compound  symmetry  method  result
MoPt  Pmma  PBEsol+DMFT  maximum dynamically screened moment of a d shell in the paramagnetic state 0.085 μB; highest instantaneous on-site magnetic moment of the d electrons 1.755 μB; quasiparticle mass enhancement factor m*/mb 1.082
CdMgZnTe3 (cadmium magnesium zinc telluride)  Cc  PBEsol+U  conduction-band effective mass 0.11 mₑ